Computed values

At the r²SCAN level, a vacancy of O next to a vacancy of Zn in wurtzite ZnO (P63mc) (charge 0, atom: Zn with 3 O at 1.89 to 1.90 Å, 2.4 Å from the defect) shows a Bader charge of Zn (ground state) of 1.21 e and a change in the Bader charge of Zn (from the perfect crystal) of -0.06 e. At the r²SCAN level, a nearest-neighbor O<sub>i</sub>–H<sub>i</sub> pair in IGZO (P2/m, monoclinic) (Ga and Zn ordered in rows, charge +1, on the O site with 1 Ga at 1.94 Å and 3 In at 2.21 to 2.23 Å, atom: Zn with 4 O at 1.91 to 1.99 Å, 3.6 Å from the defect) shows a Bader charge of Zn (ground state) of 1.31 e and a change in the Bader charge of Zn (from the perfect crystal) of -0.02 e.